First-principles data

Within r²SCAN, InIrCa₄ (#216) is found to have a formation energy of -0.39 eV/atom.